Calculated properties

MS-B86bl predicts that the (010) face of Au3In2Sn (space group No. 11) (t_film = 3.8 Å) has an electron work function of 4.05 eV. rev-vdW-DF2 gives an Y-for-Au substitution (YAu) in A15 Ta3Au (substituted fraction x = 1/8) a N(E) within ~0.4 eV of E_F of 1.062 states/eV per atom. HSE06 hybrid DFT predicts that the (110) face of Hf4C3N (space group No. 123) (t_film = 4.6 Å) (remark: doubtful) has an electron work function of 2.62 eV. GGA-PBEsol predicts that the (10-10) face of Co2Pd (space group No. 189) (t_film = 11.7 Å) has a mean distance to the closest neighbouring atom of 2.446 Å, a z_max − z_min of the slab's atomic positions of 10.59 Å and a shortest interatomic distance of 2.288 Å. GGA-PBEsol predicts that BaSrSi (space group No. 62) has a ΔE_f of -0.38 eV atom⁻¹. GGA-PBEsol predicts that Ag2ZnIn (space group No. 139) has a K_0 of 94 GPa. GGA-PBEsol gives Sc4CS3 (space group No. 139) a N(E) within ~0.4 eV of E_F of 0.330 states/eV per atom, an isotropic shear modulus μ (Hill approximation) of 81.08 GPa, a Hill-averaged Young's modulus of 197.1 GPa, a single-crystal elastic constant C11 of 286.6 GPa, a single-crystal elastic constant C12 of 35.80 GPa and a single-crystal elastic constant C13 of 38.56 GPa. GGA-PBEsol gives Zr7CrN8 (space group No. 166) a N(E) within ~0.4 eV of E_F of 0.317 states/eV per atom, a spin polarisation near the Fermi level of -8.50 % and a maximum atom-resolved spin moment of 1.826 μ_B.